DFT results

Task: estimate the r²SCAN result for Gd2Si2O7 (P21/c).
Answer: gadolinium phonon band centre 129 1/cm, silicon phonon band centre 594 1/cm and oxygen phonon band centre 491 1/cm

Q: What does r²SCAN give for C3GeTi4 MAX phase?
A: The titanium phonon band centre is 300 1/cm, the germanium phonon band centre is 146 1/cm and the carbon phonon band centre is 595 1/cm.

Q: What does r²SCAN give for CsF2 (I4/mmm, tetragonal)?
A: The cesium phonon band centre is 62 1/cm and the fluorine phonon band centre is 167 1/cm.

Task: estimate the r²SCAN result for Sb4Zr5 (P6_3/mcm, hexagonal).
Answer: zirconium phonon band centre 144 1/cm and antimony phonon band centre 133 1/cm

Task: estimate the r²SCAN result for ZnCrIrO6 (P42nm).
Answer: zinc phonon band centre 184 1/cm, chromium phonon band centre 282 1/cm, iridium phonon band centre 205 1/cm and oxygen phonon band centre 452 1/cm

Task: estimate the r²SCAN+rVV10 result for CaIn2As2 (R-3m).
Answer: calcium phonon band centre 159 1/cm, indium phonon band centre 115 1/cm and arsenic phonon band centre 153 1/cm

Task: estimate the r²SCAN result for four-layer hexagonal barium ruthenium trioxide.
Answer: barium phonon band centre 94 1/cm, ruthenium phonon band centre 231 1/cm and oxygen phonon band centre 382 1/cm

Task: estimate the r²SCAN result for silicon(IV) sulfide (Pna2_1, orthorhombic).
Answer: silicon phonon band centre 386 1/cm and sulfur phonon band centre 260 1/cm

Task: estimate the r²SCAN result for beta-MgPd3.
Answer: magnesium phonon band centre 234 1/cm and palladium phonon band centre 131 1/cm

Task: estimate the r²SCAN+U result for Ni2O8SrV2 (R-3, rhombohedral).
Answer: strontium phonon band centre 81 1/cm, nickel phonon band centre 223 1/cm, vanadium phonon band centre 417 1/cm and oxygen phonon band centre 439 1/cm

Task: estimate the r²SCAN result for Na2S2O3 (P21/c).
Answer: sodium phonon band centre 164 1/cm, sulfur phonon band centre 426 1/cm and oxygen phonon band centre 484 1/cm

Q: What does r²SCAN+rVV10 give for BiK3Se3 (P2_13, cubic)?
A: The potassium phonon band centre is 113 1/cm, the bismuth phonon band centre is 83 1/cm and the selenium phonon band centre is 110 1/cm.

Q: What does r²SCAN give for ν-DyBO3 (P-1)?
A: The dysprosium phonon band centre is 139 1/cm, the boron phonon band centre is 906 1/cm and the oxygen phonon band centre is 495 1/cm.

Task: estimate the r²SCAN result for Au3GeSr (P4/nmm, tetragonal).
Answer: strontium phonon band centre 93 1/cm, gold phonon band centre 69 1/cm and germanium phonon band centre 166 1/cm

Task: estimate the r²SCAN result for Ba3O7Sn2 (I4/mmm, tetragonal).
Answer: barium phonon band centre 109 1/cm, tin phonon band centre 217 1/cm and oxygen phonon band centre 364 1/cm

Q: What does r²SCAN+rVV10 give for K2PtBr4 (P4/mmm)?
A: The potassium phonon band centre is 107 1/cm, the platinum phonon band centre is 111 1/cm and the bromine phonon band centre is 114 1/cm.

Task: estimate the r²SCAN+U result for H2O6P2RbV (Cmc2_1, orthorhombic).
Answer: rubidium phonon band centre 81 1/cm, vanadium phonon band centre 297 1/cm, hydrogen phonon band centre 1476 1/cm, phosphorus phonon band centre 586 1/cm and oxygen phonon band centre 479 1/cm

Q: What does r²SCAN+rVV10 give for Sr6TeSe2S3 (C2/m)?
A: The strontium phonon band centre is 118 1/cm, the tellurium phonon band centre is 105 1/cm, the selenium phonon band centre is 122 1/cm and the sulfur phonon band centre is 192 1/cm.

Q: What does r²SCAN give for CGGG garnet?
A: The calcium phonon band centre is 234 1/cm, the gallium phonon band centre is 228 1/cm, the germanium phonon band centre is 302 1/cm and the oxygen phonon band centre is 470 1/cm.

Q: What does r²SCAN give for Ag2Cr2NiSe6 (C2/m, monoclinic)?
A: The silver phonon band centre is 65 1/cm, the nickel phonon band centre is 223 1/cm, the chromium phonon band centre is 212 1/cm and the selenium phonon band centre is 141 1/cm.

Task: estimate the r²SCAN result for Ga3InO6 (P-1, triclinic).
Answer: indium phonon band centre 180 1/cm, gallium phonon band centre 243 1/cm and oxygen phonon band centre 475 1/cm

Q: What does r²SCAN+rVV10 give for C8H18BrLiN2O4 (Fdd2, orthorhombic)?
A: The lithium phonon band centre is 427 1/cm, the carbon phonon band centre is 826 1/cm, the oxygen phonon band centre is 477 1/cm, the nitrogen phonon band centre is 840 1/cm, the hydrogen phonon band centre is 1691 1/cm and the bromine phonon band centre is 65 1/cm.

Task: estimate the r²SCAN result for CuO4PdZn (Imma, orthorhombic).
Answer: copper phonon band centre 215 1/cm, zinc phonon band centre 177 1/cm, palladium phonon band centre 268 1/cm and oxygen phonon band centre 467 1/cm

Q: What does r²SCAN give for aluminium monoxycarbide (Pna2_1, orthorhombic)?
A: The aluminum phonon band centre is 385 1/cm, the carbon phonon band centre is 695 1/cm and the oxygen phonon band centre is 441 1/cm.

Q: What does r²SCAN give for cupric selenate (P2_1/m, monoclinic)?
A: The copper phonon band centre is 190 1/cm, the selenium phonon band centre is 332 1/cm and the oxygen phonon band centre is 451 1/cm.

Q: What does r²SCAN+rVV10 give for Bi2MgSr2 (Cmc2_1, orthorhombic)?
A: The strontium phonon band centre is 100 1/cm, the magnesium phonon band centre is 203 1/cm and the bismuth phonon band centre is 71 1/cm.

Task: estimate the r²SCAN+U result for Fe2MgO6Pd (R3, rhombohedral).
Answer: magnesium phonon band centre 335 1/cm, iron phonon band centre 245 1/cm, palladium phonon band centre 263 1/cm and oxygen phonon band centre 452 1/cm

Task: estimate the r²SCAN result for AgBa2O8P2 (C2/m, monoclinic).
Answer: silver phonon band centre 148 1/cm, barium phonon band centre 101 1/cm, phosphorus phonon band centre 622 1/cm and oxygen phonon band centre 476 1/cm

Task: estimate the r²SCAN result for lanthanum oxytelluride (I4/mmm, tetragonal).
Answer: lanthanum phonon band centre 132 1/cm, oxygen phonon band centre 363 1/cm and tellurium phonon band centre 83 1/cm

Task: estimate the r²SCAN+rVV10 result for In5P3S3 (Pmm2, orthorhombic).
Answer: indium phonon band centre 122 1/cm, phosphorus phonon band centre 299 1/cm and sulfur phonon band centre 230 1/cm

Task: estimate the r²SCAN+rVV10 result for CuH12N2O6Sn (P-1, triclinic).
Answer: nitrogen phonon band centre 593 1/cm, hydrogen phonon band centre 1709 1/cm, copper phonon band centre 193 1/cm, tin phonon band centre 195 1/cm and oxygen phonon band centre 412 1/cm

Task: estimate the r²SCAN result for CaO4Ru (P-1, triclinic).
Answer: calcium phonon band centre 198 1/cm, ruthenium phonon band centre 253 1/cm and oxygen phonon band centre 423 1/cm